Simulation summary

| formula | symmetry | system | theory | work function [eV] |
|---|---|---|---|---|
| Hf3MnIr2(110) surface | No. 123 | 6.9 Å thick layer | r2SCAN+rVV10 | 4.26 |
| NiAu8(001) surface | No. 139 | 4.0 Å thick layer | GGA-PBEsol | 5.47 |